First-principles data

With HSE12, we obtain for a two-dimensional crystal of IrSnS4 in C2/m (4 layers) a work function φ of 6.92 eV.

Calculations on a (110)-oriented surface of MgY2Au in P4/mmm (7.8 Å film) with DFT-r2SCAN yield a work function φ of 3.57 eV.

Calculations on a (110)-oriented slab of Ru4CuAl5 (about 9 Å thick ({310} on the underlying cubic axes)) with DFT-PBEsol yield a work function φ of 4.40 eV.

Calculations on a (100)-oriented surface of AlSnS2 in I4/mcm (11.7 Å film) with r2SCAN+SOC (remark: doubtful) yield a work function φ of 4.35 eV.